Simulation summary

LAK on r2SCAN geometries gives an O atom (neighbours Zn at 1.91 Å (which has 3 O), Zn at 1.95 Å (4 O), Zn at 1.98 Å (4 O), Zn at 2.02 Å (4 O); H at 2.30 Å; 2.3 Å from the defect) at interstitial H (charge 0; as H on metal; nearest metals Zn at 1.8 Å, Zn at 1.8 Å, Ga at 2.4 Å, Ga at 2.7 Å and Zn at 3.0 Å) in non-crystalline In–Ga–Zn oxide with [In]:[Ga]:[Zn] = 1:3:6 (remark: a learned potential made the glass; the structure isn't a minimum in HSE06; this form is never the stable one in HSE06) an isotropic ¹⁷O hyperfine coupling of -44.0 MHz, a principal ¹⁷O hyperfine value (smallest in size) of -16.0 MHz, a principal ¹⁷O hyperfine value (middle in size) of -16.8 MHz and a principal ¹⁷O hyperfine value (largest in size) of -99.2 MHz.
HSE06 on r2SCAN geometries predicts that an O atom (neighbours Zn at 1.89 Å (which has 3 O), Zn at 2.01 Å (4 O), Zn at 2.07 Å (4 O), Ga at 2.08 Å (4 O); 2.62 Å from the defect) at an O vacancy (charge +1; the missing O was bonded to 1 Ga and 3 Zn; nearest metals Ga at 1.9 Å, Zn at 2.2 Å, Zn at 2.3 Å, Zn at 2.5 Å and Zn at 3.5 Å) in amorphous Ga-Zn oxide (Ga:Zn = 1:2) (remark: not checked against measurements; a learned potential made the glass; it may ionize in a larger cell; this form is never the stable one in HSE06) has an isotropic ¹⁷O hyperfine coupling of -121 MHz, a principal ¹⁷O hyperfine value (smallest in size) of -112 MHz, a principal ¹⁷O hyperfine value (middle in size) of -112 MHz and a principal ¹⁷O hyperfine value (largest in size) of -140 MHz.
r2SCAN predicts that an O atom (neighbours In at 2.04 Å (which has 4 O), In at 2.20 Å (5 O), In at 2.36 Å (5 O), In at 2.47 Å (6 O); 2.14 Å from the defect) at an O vacancy (charge +1; the missing O was bonded to 2 In and 1 Ga; nearest metals In at 1.7 Å, Ga at 2.0 Å, In at 2.3 Å, In at 3.0 Å and In at 3.4 Å) in non-crystalline In–Ga–Zn oxide with [In]:[Ga]:[Zn] = 3:1:1 (remark: not checked against measurements; a learned potential made the glass; it may ionize in a larger cell; this form is never the stable one in HSE06) has an isotropic ¹⁷O hyperfine coupling of -65.2 MHz, a principal ¹⁷O hyperfine value (smallest in size) of -56.7 MHz, a principal ¹⁷O hyperfine value (middle in size) of -57.0 MHz and a principal ¹⁷O hyperfine value (largest in size) of -81.9 MHz.
HSE06 on r2SCAN geometries gives an O atom (neighbours Zn at 2.03 Å (which has 4 O), In at 2.12 Å (5 O), Zn at 2.15 Å (5 O), In at 2.16 Å (6 O); 4.91 Å from the defect) at an O vacancy (charge +1; the missing O was bonded to 1 Ga and 2 Zn; nearest metals Ga at 1.8 Å, Zn at 1.9 Å, Zn at 2.2 Å, Zn at 3.2 Å and Zn at 3.5 Å) in InGaZnO4 (amorphous, low density, 5.53 g/cm³) (remark: not checked against measurements; a learned potential made the glass; this form is never the stable one in HSE06) an isotropic ¹⁷O hyperfine coupling of -71.0 MHz, a principal ¹⁷O hyperfine value (smallest in size) of -55.0 MHz, a principal ¹⁷O hyperfine value (middle in size) of -55.0 MHz and a principal ¹⁷O hyperfine value (largest in size) of -103 MHz.
r2SCAN predicts that an O atom (neighbours Zn at 1.92 Å (which has 4 O), In at 2.05 Å (5 O), In at 2.09 Å (5 O); 3.07 Å from the defect) at an O vacancy (charge +1; the missing O was bonded to 2 In, 1 Ga and 1 Zn; nearest metals Zn at 2.1 Å, In at 2.2 Å, In at 2.3 Å, Ga at 2.5 Å and In at 3.3 Å) in non-crystalline In–Ga–Zn oxide with [In]:[Ga]:[Zn] = 1:2:1 (remark: not checked against measurements; a learned potential made the glass; this form is never the stable one in HSE06) has an isotropic ¹⁷O hyperfine coupling of -39.0 MHz, a principal ¹⁷O hyperfine value (smallest in size) of -31.5 MHz, a principal ¹⁷O hyperfine value (middle in size) of -31.9 MHz and a principal ¹⁷O hyperfine value (largest in size) of -53.6 MHz.
r2SCAN gives an O atom (neighbours Zn at 1.98 Å (which has 3 O), Zn at 1.99 Å (4 O), Zn at 2.01 Å (4 O), Zn at 2.07 Å (4 O); 2.41 Å from the defect) at an O vacancy holding two H (charge +1; as two H on metals; the missing O was bonded to 2 Ga and 1 Zn; nearest metals Ga at 1.7 Å, Zn at 1.8 Å, Ga at 2.9 Å, Zn at 3.5 Å and Zn at 3.5 Å) in amorphous GaZnO_x (Ga/Zn = 1/5) (remark: a learned potential made the glass; this form is never the stable one in HSE06) an isotropic ¹⁷O hyperfine coupling of -33.7 MHz, a principal ¹⁷O hyperfine value (smallest in size) of -11.3 MHz, a principal ¹⁷O hyperfine value (middle in size) of -11.7 MHz and a principal ¹⁷O hyperfine value (largest in size) of -78.1 MHz.
r2SCAN predicts that an O atom (neighbours Ga at 1.88 Å (which has 4 O), Zn at 2.01 Å (4 O), Ga at 2.05 Å (6 O), Ga at 2.17 Å (4 O); 2.97 Å from the defect) at an O vacancy holding one H (charge 0; as H on metal; the missing O was bonded to 3 Ga and 1 Zn; nearest metals Ga at 1.6 Å, Ga at 1.9 Å, Ga at 2.3 Å, Zn at 2.7 Å and Ga at 3.4 Å) in amorphous GaZnO_x (Ga/Zn = 5/1) (remark: not checked against measurements; a learned potential made the glass; this form is never the stable one in HSE06) has an isotropic ¹⁷O hyperfine coupling of -36.4 MHz, a principal ¹⁷O hyperfine value (smallest in size) of -28.6 MHz, a principal ¹⁷O hyperfine value (middle in size) of -28.7 MHz and a principal ¹⁷O hyperfine value (largest in size) of -51.8 MHz.
LAK on r2SCAN geometries gives an O atom (neighbours Ga at 1.85 Å (which has 5 O), Ga at 2.03 Å (4 O), Zn at 2.04 Å (5 O), In at 2.15 Å (6 O); 2.8 Å from the defect) at an O vacancy (charge +1; the missing O was bonded to 2 Ga; nearest metals Ga at 1.9 Å, Ga at 2.4 Å, Zn at 2.7 Å, Ga at 2.9 Å and Zn at 3.0 Å) in non-crystalline In–Ga–Zn oxide with [In]:[Ga]:[Zn] = 1:4:1 (remark: not checked against measurements; a learned potential made the glass; this form is never the stable one in HSE06) an isotropic ¹⁷O hyperfine coupling of -78.6 MHz, a principal ¹⁷O hyperfine value (smallest in size) of -69.4 MHz, a principal ¹⁷O hyperfine value (middle in size) of -69.5 MHz and a principal ¹⁷O hyperfine value (largest in size) of -97.0 MHz.
LAK on r2SCAN geometries predicts that an O atom (neighbours Zn at 1.98 Å (which has 5 O), Zn at 2.02 Å (4 O), In at 2.14 Å (5 O); 2.31 Å from the defect) at interstitial H (charge 0; as H on metal; nearest metals Zn at 1.7 Å, Zn at 2.4 Å, In at 2.8 Å, In at 3.1 Å and Zn at 3.2 Å) in amorphous In-Zn oxide (In:Zn = 2:1) (remark: a learned potential made the glass; the structure isn't a minimum in HSE06; this form is never the stable one in HSE06) has an isotropic ¹⁷O hyperfine coupling of -63.0 MHz, a principal ¹⁷O hyperfine value (smallest in size) of -36.0 MHz, a principal ¹⁷O hyperfine value (middle in size) of -37.0 MHz and a principal ¹⁷O hyperfine value (largest in size) of -117 MHz.
HSE06 on r2SCAN geometries predicts that an O atom (neighbours Ga at 1.92 Å (which has 5 O), In at 2.12 Å (6 O), In at 2.12 Å (4 O); 4.43 Å from the defect) at an O vacancy holding one H (charge 0; as H on metal; the missing O was bonded to 1 In and 2 Ga; nearest metals Ga at 1.6 Å, Ga at 1.7 Å, In at 2.9 Å, Ga at 3.1 Å and Ga at 3.2 Å) in amorphous InGaO_x (In/Ga = 1/2) (remark: not checked against measurements; a learned potential made the glass; this form is never the stable one in HSE06) has an isotropic ¹⁷O hyperfine coupling of -48.2 MHz, a principal ¹⁷O hyperfine value (smallest in size) of -37.1 MHz, a principal ¹⁷O hyperfine value (middle in size) of -37.2 MHz and a principal ¹⁷O hyperfine value (largest in size) of -70.2 MHz.
HSE06 on r2SCAN geometries gives an O atom (neighbours Zn at 1.91 Å (which has 2 O), Zn at 2.00 Å (4 O), Zn at 2.03 Å (5 O), Zn at 2.05 Å (4 O); 3.24 Å from the defect) at an O vacancy holding one H (charge 0; as H on metal; the missing O was bonded to 2 Ga and 2 Zn; nearest metals Zn at 1.9 Å, Ga at 2.1 Å, Ga at 2.1 Å, Zn at 2.3 Å and Zn at 3.2 Å) in amorphous GaZnO_x (Ga/Zn = 1/1) (remark: not checked against measurements; a learned potential made the glass; this form is never the stable one in HSE06) an isotropic ¹⁷O hyperfine coupling of -35.6 MHz, a principal ¹⁷O hyperfine value (smallest in size) of -24.1 MHz, a principal ¹⁷O hyperfine value (middle in size) of -24.5 MHz and a principal ¹⁷O hyperfine value (largest in size) of -58.0 MHz.
r2SCAN predicts that an O atom (neighbours Ga at 1.90 Å (which has 4 O), Zn at 1.92 Å (4 O), In at 2.12 Å (5 O), In at 2.40 Å (6 O); 2.36 Å from the defect) at interstitial H (charge 0; as H on metal; nearest metals Zn at 1.7 Å, In at 2.5 Å, Ga at 2.6 Å, In at 2.7 Å and In at 2.7 Å) in non-crystalline In–Ga–Zn oxide with [In]:[Ga]:[Zn] = 2:1:1 (remark: a learned potential made the glass; this form is never the stable one in HSE06) has an isotropic ¹⁷O hyperfine coupling of -44.4 MHz, a principal ¹⁷O hyperfine value (smallest in size) of -25.5 MHz, a principal ¹⁷O hyperfine value (middle in size) of -25.6 MHz and a principal ¹⁷O hyperfine value (largest in size) of -82.1 MHz.
r2SCAN predicts that an O atom (neighbours Zn at 1.88 Å (which has 3 O), Zn at 2.01 Å (5 O), Zn at 2.12 Å (4 O), In at 2.16 Å (5 O); 2.63 Å from the defect) at interstitial H (charge 0; as H on metal; nearest metals Zn at 1.7 Å, In at 2.2 Å, Zn at 2.3 Å, Zn at 2.7 Å and In at 3.2 Å) in amorphous In-Zn oxide (In:Zn = 1:2) (remark: a learned potential made the glass; the structure isn't a minimum in HSE06; this form is never the stable one in HSE06) has an isotropic ¹⁷O hyperfine coupling of -13.9 MHz, a principal ¹⁷O hyperfine value (smallest in size) of 6.4 MHz, a principal ¹⁷O hyperfine value (middle in size) of 6.8 MHz and a principal ¹⁷O hyperfine value (largest in size) of -54.7 MHz.
LAK on r2SCAN geometries predicts that an O atom (neighbours Zn at 1.96 Å (which has 4 O), Zn at 1.99 Å (5 O), Zn at 2.00 Å (4 O), In at 2.34 Å (6 O); 3.44 Å from the defect) at an O vacancy (charge +1; the missing O was bonded to 2 In and 2 Zn; nearest metals Zn at 1.8 Å, Zn at 2.3 Å, In at 2.4 Å, In at 2.6 Å and Zn at 2.8 Å) in amorphous InZnO_x (In/Zn = 1/3) (remark: not checked against measurements; a learned potential made the glass; it may ionize in a larger cell; this form is never the stable one in HSE06) has an isotropic ¹⁷O hyperfine coupling of -46.4 MHz, a principal ¹⁷O hyperfine value (smallest in size) of -38.4 MHz, a principal ¹⁷O hyperfine value (middle in size) of -38.7 MHz and a principal ¹⁷O hyperfine value (largest in size) of -62.0 MHz.
r2SCAN predicts that an O atom (neighbours Zn at 1.95 Å (which has 3 O), Zn at 2.00 Å (4 O), Zn at 2.02 Å (3 O), Zn at 2.06 Å (4 O); 2.53 Å from the defect) at an O vacancy (charge +1; the missing O was bonded to 1 In and 3 Zn; nearest metals Zn at 1.3 Å, Zn at 1.7 Å, Zn at 2.3 Å, In at 2.6 Å and Zn at 3.3 Å) in amorphous In-Zn oxide (In:Zn = 1:5) (remark: not checked against measurements; a learned potential made the glass; it may ionize in a larger cell; this form is never the stable one in HSE06) has an isotropic ¹⁷O hyperfine coupling of -68.4 MHz, a principal ¹⁷O hyperfine value (smallest in size) of -57.4 MHz, a principal ¹⁷O hyperfine value (middle in size) of -57.9 MHz and a principal ¹⁷O hyperfine value (largest in size) of -89.9 MHz.
HSE06 on r2SCAN geometries gives an O atom (neighbours Ga at 1.80 Å (which has 3 O), Zn at 1.97 Å (4 O), In at 2.05 Å (5 O); 2.92 Å from the defect) at an O vacancy (charge +1; the missing O was bonded to 1 In, 1 Ga and 2 Zn; nearest metals Ga at 1.7 Å, Zn at 2.1 Å, Zn at 2.2 Å, In at 2.4 Å and Zn at 3.5 Å) in non-crystalline In–Ga–Zn oxide with [In]:[Ga]:[Zn] = 4:2:3 (remark: not checked against measurements; a learned potential made the glass; this form is never the stable one in HSE06) an isotropic ¹⁷O hyperfine coupling of -44.5 MHz, a principal ¹⁷O hyperfine value (smallest in size) of -34.9 MHz, a principal ¹⁷O hyperfine value (middle in size) of -35.1 MHz and a principal ¹⁷O hyperfine value (largest in size) of -63.4 MHz.